Simulation summary

clean copper (111) surface, tetrakis(dimethylamido)hafnium adsorbed on a full inhibitor layer of ethanol (bound by EtOH → C2H5O* + ½ H2; 4.7 per nm²), 1.48 nm² surface unit cell by r2SCAN+rVV10 => nearest-neighbor distance from the molecule's Hf to inhibitor H 3.12 angstrom, height of the precursor Hf atom above the topmost heavy atom of the undisturbed layer 3.8 angstrom, net molecular charge in the adsorbed state (Bader partitioning) 0.01 e
clean tungsten (110) surface, HfI4 adsorbed on a full inhibitor layer of ethanol (bound by EtOH → C2H5O* + ½ H2; 6.7 per nm²), less one molecule per cell,, 1.48 nm² surface unit cell by r2SCAN+rVV10 (remark: the reference layer relaxed to a lower form) => nearest-neighbor distance from the molecule's Hf to inhibitor H 3.04 angstrom, height of the precursor Hf atom above the topmost heavy atom of the undisturbed layer 3.2 angstrom, net molecular charge in the adsorbed state (Bader partitioning) -0.13 e
clean cobalt (0001) surface, HfCl4 adsorbed on a full inhibitor layer of ethanol (bound by EtOH → C2H5O* + ½ H2; 5.4 per nm²), less one molecule per cell,, 1.47 nm² surface unit cell by r2SCAN+rVV10 (remark: it binds more strongly between the inhibitors; the reference layer relaxed to a lower form) => nearest-neighbor distance from the molecule's Hf to inhibitor H 2.93 angstrom, height of the precursor Hf atom above the topmost heavy atom of the undisturbed layer 3.0 angstrom, net molecular charge in the adsorbed state (Bader partitioning) -0.01 e
clean ruthenium (0001) surface, (cyclopentadienyl)tris(dimethylamido)hafnium adsorbed on a full inhibitor layer of HCOOH (bound by HCOOH → CHO2* + ½ H2; 7.6 per nm²), less one molecule per cell,, 1.57 nm² surface unit cell by r2SCAN+rVV10 => nearest-neighbor distance from the molecule's Hf to inhibitor H 2.98 angstrom, height of the precursor Hf atom above the topmost heavy atom of the undisturbed layer 3.8 angstrom, net molecular charge in the adsorbed state (Bader partitioning) 0.03 e
monoclinic ZrO<sub>2</sub>(-111), hydroxylated (4.5 bridging OH per nm²), tetrakis(dimethylamido)hafnium adsorbed on a full inhibitor layer of ethanol (bound by EtOH + OH* → C2H5O* + H2O; 4.5 per nm²), 1.33 nm² surface unit cell by r2SCAN+rVV10 => nearest-neighbor distance from the molecule's Hf to inhibitor H 3.12 angstrom, height of the precursor Hf atom above the topmost heavy atom of the undisturbed layer 3.0 angstrom, net molecular charge in the adsorbed state (Bader partitioning) 0.01 e
Cu2O(100) with 5.6 bridging OH per nm² (a model of copper's native oxide), tetrakis(dimethylamido)hafnium adsorbed on a full inhibitor layer of acetylacetone (enol) (bound by Hacac + OH* → C5H7O2* + H2O; 2.8 per nm²), 1.43 nm² cell by r2SCAN+rVV10 => nearest-neighbor distance from the molecule's Hf to inhibitor H 3.39 angstrom, height of the precursor Hf atom above the topmost heavy atom of the undisturbed layer 3.2 angstrom, net molecular charge in the adsorbed state (Bader partitioning) 0.02 e
non-crystalline Si<sub>3</sub>N<sub>4</sub> with 4.3 surface NH<sub>2</sub> and 4.3 surface NH per square nanometer, (cyclopentadienyl)tris(dimethylamido)hafnium adsorbed on a full inhibitor layer of pivalic acid (bound by tBuCOOH + NH2* → C5H9O2* + NH3; 3.4 per nm²), 1.16 nm² surface unit cell by r2SCAN+rVV10 (remark: one patch of a glass that a learned potential made; the slab has a lower form) => nearest-neighbor distance from the molecule's Hf to inhibitor H 3.39 angstrom, height of the precursor Hf atom above the topmost heavy atom of the undisturbed layer 2.8 angstrom, net molecular charge in the adsorbed state (Bader partitioning) 0.01 e